Computed values

When TaWC2 (P63/mmc) is calculated with r²SCAN+rVV10, the net magnetic moment μ is 0.00 μ_B/atom.
When LiAu3S2 (Ibam) is calculated with r²SCAN+rVV10, the net magnetic moment μ is 0.00 μ_B/atom.